According to r2SCAN+rVV10, a (102)-oriented surface of Cu5Sm4P7 (I-42m) has an E_vac − EF of 4.03 eV.